Compound & Space group & Functional & Cohesive energy with spin-orbit coupling [eV/atom] \\
\hline
C$_{16}$H$_{34}$Cu$_2$N$_8$O$_2$PtS$_4$ & P$\bar{1}$ & r2SCAN+rVV10 & 4.20 \\
PtF4 & Fdd2 & r2SCAN meta-GGA & 3.20 \\
triclinic CuWO$_4$ & - & r2SCAN meta-GGA & 5.60 \\
Li$_7$TaO$_6$ & R3 & r2SCAN meta-GGA & 4.92 \\